Computed values

Formula	Space group	System	Theory	Largest on-site spin moment [μB]
tetragonal O (oxygen)	P4$_{2}$/mnm	P = 2 GPa	sX-LDA	0.893